{"compound": "EuH₂S₂", "space_group": "No. 164", "method": "r²SCAN+rVV10", "formation energy [eV/atom]": -1.02}
{"compound": "LiPr2IrO6", "space_group": "P21/c", "method": "r2SCAN", "formation energy [eV/atom]": -2.53}
{"compound": "ScTiCu₃Al", "space_group": "No. 160", "system": "no spin", "method": "r2SCAN", "formation energy [eV/atom]": -0.25}
{"compound": "CaYMn2O6", "space_group": "P21/m", "method": "r2SCAN", "formation energy [eV/atom]": -2.85}